Computed values

Crystal	Symmetry	Case	Theory	Remark	Energy of formation [eV]
Bi2SnZr6	P31m	neutral Zr vacancy defect (11-fold site), 27-atom supercell, referenced to the pure elements	r2SCAN meta-GGA	-	1.94
C7MoTa6	C2/m	neutral Ta vacancy defect (site 1 of 3), 42-atom supercell, referenced to the pure elements	revTPSS	doubtful: it includes the strain energy of another functional's geometry	4.14
NbWSe3Te	P3m1	neutral Te vacancy (site 2 of 2), 48-atom cell, from the pure elements	HSE06 hybrid DFT	doubtful: it includes the strain energy of another functional's geometry	2.34
Hf4S5Te3	Pm	neutral Hf self-interstitial, 24-atom supercell, referenced to the pure elements	HSE06+D3(BJ)	doubtful: it includes the strain energy of another functional's geometry	-0.76
AgI2Tl	I4/mcm	neutral I self-interstitial, 32-atom supercell, referenced to the pure elements	r2SCAN meta-GGA	-	1.32
In5P3Sb2	C2	neutral antisite Sb on the P sublattice (site 1 of 2), 30-atom supercell, referenced to the pure elements	DFT (PBEsol)	-	0.40
AgAl4Ca2Ga3	P-4m2	neutral antisite Ag on the Ca sublattice, 30-atom supercell, referenced to the pure elements	HSE06 hybrid DFT	doubtful: it includes the strain energy of another functional's geometry	2.37
BaSr15	P4/mmm	neutral Ba self-interstitial, 32-atom supercell, Sr-rich conditions	r²SCAN+D3(BJ)-ATM+SOC	doubtful: it includes the strain energy of another functional's geometry	1.54
Cu2Mg3P4Zn2	P-3m1	neutral P vacancy defect (7-fold site), 33-atom supercell, referenced to the pure elements	DFT (PBEsol)	-	2.09
HgPbSn2Te4	P2/m	neutral antisite Pb on the Hg sublattice, 32-atom supercell, referenced to the pure elements	r²SCAN+SOC	doubtful: it includes the strain energy of another functional's geometry	-0.71
AlGaInSb3	P3m1	neutral interstitial F atom, 36-atom supercell, referenced to the pure elements	DFT-LDA	doubtful: it includes the strain energy of another functional's geometry	-3.45
As3Ca2Zn2	P-1	neutral antisite As on the Ca sublattice (10-fold site), 28-atom supercell, referenced to the pure elements	DFT (PBEsol)	-	3.91
TiNbMo6	Amm2	neutral H interstitial, 32-atom cell, from the pure elements	HSE06 hybrid DFT	doubtful: it includes the strain energy of another functional's geometry	-0.15
Ca2O4Pt	Pbam	neutral antisite Pt on the Ca sublattice, 28-atom supercell, referenced to the pure elements	HSE06 hybrid DFT	-	6.26
AlAsIn3P3	Pmm2	neutral As vacancy defect, 32-atom supercell, referenced to the pure elements	HSE06 hybrid DFT	doubtful: it includes the strain energy of another functional's geometry	2.82
C4NZr5	Immm	neutral C vacancy defect (site 2 of 2), 30-atom supercell, referenced to the pure elements	r²SCAN+SOC	doubtful: it includes the strain energy of another functional's geometry	1.59
Ta2Nb2W7Mo	P3m1	neutral Nb vacancy (14-fold site), 36-atom cell, from the pure elements	PET-OMat-S (machine-learned potential)	-	4.21
LiO6RuSr2	Fm-3m	neutral Ru vacancy defect, 40-atom supercell, referenced to the pure elements	PET-OMat-S (machine-learned potential)	-	10.78
Al6CuNi4Pt	P4mm	neutral Ni vacancy defect (site 2 of 4), 24-atom supercell, referenced to the pure elements	MACE-MPA-0 (machine-learned potential)	-	1.40
NiPtScSn	F-43m	neutral Sn vacancy defect, 32-atom supercell, referenced to the pure elements	MACE-MPA-0 (machine-learned potential)	-	2.32
Ge2N4Sn	I-42d	neutral antisite Sn on the Ge sublattice, 28-atom supercell, referenced to the pure elements	MS1	doubtful: it includes the strain energy of another functional's geometry	1.23
C3N5Zr8	Cm	neutral N vacancy defect (site 4 of 5), 48-atom supercell, referenced to the pure elements	HSE06 hybrid DFT	doubtful: it includes the strain energy of another functional's geometry	2.95
CoPdZn6	P4/mmm	neutral Pd vacancy defect, 32-atom supercell, referenced to the pure elements	r2SCAN meta-GGA	-	1.63
CoPd6Zn	P4/mmm	neutral Co vacancy defect, 32-atom supercell, referenced to the pure elements	r2SCAN meta-GGA	-	1.20
La3GeSe2	Immm	neutral La interstitial, 30-atom cell, from the pure elements	SOGGA	doubtful: it includes the strain energy of another functional's geometry	2.78
HfN4Ti7	Imm2	neutral N vacancy defect (site 2 of 3), 36-atom supercell, referenced to the pure elements	DFT (PBEsol)	-	4.73
Ge3LaTi	P63/mmc	neutral interstitial B atom, 30-atom supercell, referenced to the pure elements	HSE06 hybrid DFT	doubtful: it includes the strain energy of another functional's geometry	2.84
Nb4Pd5	I4/mmm	neutral antisite Pd on the Nb sublattice, 27-atom supercell, Pd-rich conditions	PET-MAD-S 1.6 (machine-learned potential)	-	-1.13
MoS2Se2Ti	Pm	neutral antisite Ti on the Mo sublattice (next to 5 S and 1 Se), 24-atom supercell, referenced to the pure elements	DFT-LDA	doubtful: it includes the strain energy of another functional's geometry	-0.77
Ge6Hf2Ta	C222	neutral Ge vacancy defect (next to 5 Ge, 4 Hf and 1 Ta), 36-atom supercell, referenced to the pure elements	HSE06 hybrid DFT	doubtful: it includes the strain energy of another functional's geometry	2.28
IrPdSi	F-43m	neutral Ir-on-Si antisite, 48-atom cell, from the pure elements	r2SCAN meta-GGA	-	4.48
S8SnTaW2	P3m1	neutral W vacancy defect (site 1 of 2), 36-atom supercell, referenced to the pure elements	mBEEF	doubtful: it includes the strain energy of another functional's geometry	4.78